formula  method  remark  log10 of the rate constant of the forward reaction in s⁻¹ at 200 °C  log10 of the rate constant of the forward reaction in s⁻¹ at 300 °C  log10 of the rate constant of the forward reaction in s⁻¹ at 400 °C  lg(k_rev/s⁻¹) at 300 °C, site-normalised, unit coverages
surface reaction CH2OH_ads → CH2_ads + OH_ads on Mo3Si(110), Si termination  harmonic transition-state theory on r2SCAN+rVV10//rev-vdW-DF2  the same calculation in rev-vdW-DF2 missed its lab check on barriers  7.6  8.6  9.2  0.4